DFT results

HfCp2Cl2 adsorbed on Mo(110), with half a layer of O in threefold hollows (2×1) (molecular adsorption, coverage 0.89 nm⁻²) was studied in vdW-DF2 (remark: not checked against measurements), where its adsorption energy, defined as E(adsorbate/surface) − E(surface) − E(free adsorbate) equals -1.12 eV.
benzotriazole adsorbed on β-Si3N4(0001) with 6.0 NH2 and 6.0 NH per nm² (coverage 0.67 per nm², intact) was studied in HSE06-D3//r2SCAN+rVV10 (remark: not checked against measurements), where its adsorption energy, defined as E(adsorbate/surface) − E(surface) − E(free adsorbate) equals -0.87 eV.
Within ωB97M-V//r2SCAN+rVV10, SiMe3(NMe2) adsorbed on α-cristobalite SiO2(101) with 2.4 OSiMe3 and 2.4 OH per nm² (molecular adsorption, coverage 0.61 nm⁻²) (remark: not checked against measurements; one of several forms of this termination) is found to have an adsorption energy, defined as E(adsorbate/surface) − E(surface) − E(free adsorbate) of -0.68 eV.
Within r2SCAN+rVV10//rev-vdW-DF2, SiH2I2 adsorbed on Si-terminated MnP-type RhSi(011) (axes b < a < c) precovered with 1.9 acac per nm² (1.58 nm² cell, acac: acetylacetonate) (remark: the same calculation in rev-vdW-DF2 missed its lab check on clean surfaces; an adsorbed state may be short-lived; it may split as it lands) is found to have an energy of adsorption (negative = exothermic) of -0.94 eV.
Within HSE06-D3//r2SCAN+rVV10, AlMe2Cl adsorbed on GaN(0001), with three Cl for every four top Ga atoms (molecular adsorption, coverage 0.95 nm⁻²) (remark: not checked against measurements; the slab has an unscreened polarization field; counts from the monomer, though the vapour can be largely dimers; at best metastable, as a reacted form is lower in r2SCAN+rVV10; a bond of the surface opens) is found to have an adsorption energy, defined as E(adsorbate/surface) − E(surface) − E(free adsorbate) of -0.89 eV.
Within rev-vdW-DF2, BCl3 adsorbate on a clean NiAl(110) substrate (molecular adsorption, coverage 1.08 nm⁻²) (remark: the same calculation in r2SCAN+rVV10 missed its lab check) is found to have an adsorption energy, defined as E(adsorbate/surface) − E(surface) − E(free adsorbate) of -0.62 eV.
Within r2SCAN+rVV10//rev-vdW-DF2, adsorbed CH4 on Ni(111) (remark: the same calculation in rev-vdW-DF2 missed its lab check) is found to have an energy of adsorption (negative = exothermic) of -0.16 eV.
Within r2SCAN+rVV10, SiH(NMe2)3 adsorbed on chlorinated monoclinic HfO2(-111), with 2.3 terminal Cl and 6.9 bridging Cl per nm² (coverage 0.76 per nm², intact) (remark: not checked against measurements) is found to have an adsorption energy, defined as E(adsorbate/surface) − E(surface) − E(free adsorbate) of -0.66 eV.
SiMe3Cl adsorbed on fluorinated α-Al2O3(0001), with 15.3 bridging F per nm² (molecular adsorption, coverage 0.73 nm⁻²) was studied in RPA+rSE@PBEsol//r2SCAN+rVV10 (remark: not checked against measurements), where its adsorption energy, defined as E(adsorbate/surface) − E(surface) − E(free adsorbate) equals -0.27 eV.
Within rev-vdW-DF2, CH2CNH adsorbed on Ni/Si-terminated NiSi(111) (remark: this method missed its lab check) is found to have an energy of adsorption (negative = exothermic) of -2.66 eV and a formation energy w.r.t. CH4(g) + NH3(g) + H2(g) of 1.65 eV.
CF3 adsorbed on Si(100)-(2×1), with one OH and one H on each dimer, and every OH on the same side of the row (coverage 0.85 per nm², intact) was studied in rev-vdW-DF2//r2SCAN+rVV10 (remark: not checked against measurements; at best metastable, as a reacted form is lower in r2SCAN+rVV10; a bond of the surface opens), where its adsorption energy, defined as E(adsorbate/surface) − E(surface) − E(free adsorbate) equals -0.92 eV.
CH3CHCH2 adsorbed on Si-terminated C49-TiSi2(021) (axes a < c < b) was studied in r2SCAN+rVV10//rev-vdW-DF2 (remark: the same calculation in rev-vdW-DF2 missed its lab check), where its energy of adsorption (negative = exothermic) equals -1.32 eV and its ΔE_form (ref. CH4(g) and H2(g)) equals 1.84 eV.
Within r2SCAN+rVV10//rev-vdW-DF2, N(CH3)3 adsorbed on Rh(111) (remark: the same calculation in rev-vdW-DF2 missed its lab check; the slab's lower magnetic state isn't used) is found to have an energy of adsorption (negative = exothermic) of -1.60 eV and a formation energy w.r.t. CH4(g) + NH3(g) + H2(g) of 1.36 eV.
Within rev-vdW-DF2, chd adsorbed on Si-terminated tetragonal MoSi2(112) (chd: 1,3-cyclohexadiene) (remark: this method missed its lab check) is found to have an energy of adsorption (negative = exothermic) of -2.00 eV and a ΔE_form (ref. CH4(g) and H2(g)) of 4.55 eV.
HF on the (0001) surface of ruthenium precovered with 5.9 iodine atoms per nm² (slab area 1.02 × 10⁻¹⁴ cm² per cell) was studied in RPBE//rev-vdW-DF2 (remark: the same calculation in rev-vdW-DF2 missed its lab check on clean surfaces), where its energy of adsorption (negative = exothermic) equals 0.04 eV and its shift in adsorption energy vs. the clean surface (positive if weaker) equals -0.01 eV.
adsorbed NH2 on the Si0.5Ge0.5(100)-2×1 surface with singly H-terminated dimers (one H per dimer atom) (molecular adsorption, coverage 0.82 nm⁻²) was studied in HSE06-D3//r2SCAN+rVV10 (remark: not checked against measurements; one random arrangement of the alloy; a bond of the surface opens), where its adsorption energy, defined as E(adsorbate/surface) − E(surface) − E(free adsorbate) equals -1.93 eV.
Within vdW-DF2, atomic Br adsorbed on the clean TiN(100) surface (θ = 0.86 nm⁻²) (remark: the same calculation in r2SCAN+rVV10 missed its lab check) is found to have an adsorption energy, defined as E(adsorbate/surface) − E(surface) − E(free adsorbate) of -3.35 eV and an E_ad referenced to 0.5 Br2 of -2.30 eV.
Mo/N-terminated β-Mo2N(001) with adsorbed CH3 was studied in r2SCAN+rVV10//rev-vdW-DF2 (remark: the same calculation in rev-vdW-DF2 missed its lab check), where its energy of adsorption (negative = exothermic) equals -2.20 eV and its ΔE_form (ref. CH4(g) and H2(g)) equals 0.15 eV.
Within rev-vdW-DF2, hexafluoroacetylacetone (enol) adsorbed on bare Ir(111) (molecular adsorption, coverage 0.98 nm⁻²) (remark: the same calculation in r2SCAN+rVV10 missed its lab check) is found to have an adsorption energy, defined as E(adsorbate/surface) − E(surface) − E(free adsorbate) of -1.51 eV.
Within vdW-DF2, NH(ads) on clean Co(0001) (molecular adsorption, coverage 1.19 nm⁻²) (remark: the same calculation in r2SCAN+rVV10 missed its lab check) is found to have an adsorption energy, defined as E(adsorbate/surface) − E(surface) − E(free adsorbate) of -4.06 eV.
Within r2SCAN+rVV10//rev-vdW-DF2, O2 adsorbed on Ru/Si-terminated CsCl-type RuSi(110) (remark: the same calculation in rev-vdW-DF2 missed its lab check) is found to have an energy of adsorption (negative = exothermic) of -1.55 eV and a ΔE_form (ref. H2O(g) and H2(g)) of 3.42 eV.
Within RPBE-D3//r2SCAN+rVV10, hydroxylated bixbyite Y2O3(111) (3.1 bridging OH per nm²) with adsorbed Si2Cl6 (molecular adsorption, coverage 0.52 nm⁻²) (remark: not checked against measurements; partly dissociated, with a bond stretched by over 18%; at best metastable, as a reacted form is lower in r2SCAN+rVV10) is found to have an adsorption energy, defined as E(adsorbate/surface) − E(surface) − E(free adsorbate) of -2.17 eV.
HfCl4 adsorbed on the hydroxylated monoclinic ZrO2 (001) surface (7.5 bridging OH/nm²) (molecular adsorption, coverage 0.93 nm⁻²) was studied in ωB97M-V//r2SCAN+rVV10 (remark: not checked against measurements), where its adsorption energy, defined as E(adsorbate/surface) − E(surface) − E(free adsorbate) equals -2.97 eV.
Si2Cl6/OH:4H-SiC(0001), with each top-layer Si bonded to a single OH (molecular adsorption, coverage 1.02 nm⁻²) was studied in r2SCAN+rVV10 (remark: not checked against measurements; an idealized termination), where its adsorption energy, defined as E(adsorbate/surface) − E(surface) − E(free adsorbate) equals -0.50 eV.